Computed values

HfZrFeNi (space group Amm2)
functional: PBEsol
calculated energy gap: 0.0 eV

Al2AuAg (space group Pm, No. 6), 1 + 1 superlattice
functional: HSE06
calculated energy gap: 0.0 eV